Calculated properties

Q: What does PBE+D3(BJ) give for AuGa3 in Fm-3m, no. 225?
A: The density of states within about 0.2 eV of the Fermi level is 0.324 states/eV per atom and the mean Fermi velocity is 11.06 10⁵ m/s.

Q: What does DFT-r2SCAN give for cubic Ag2O (+1.5% [110] uniaxial strain, lateral dimensions fixed)?
A: The theoretical smallest direct gap is 0.256 eV.
Experimentally, unstrained Ag2O (Pn-3m) has a band gap of 1.2 eV (approximate value).